Computed values

| Formula | Symmetry | Case | Method | Remark | Defect formation energy [eV] |
|---|---|---|---|---|---|
| cubic Sr$_3$GaO | Pm-3m | neutral Sr$_\text{Ga}$, pure-element reservoirs, 40-atom supercell | HSE06 | doubtful: it includes the strain energy of another functional's geometry | 2.71 |